Simulation summary

According to r²SCAN, HfFeAuSi2 in I-4m2 has a heat of formation of -0.23 eV atom⁻¹.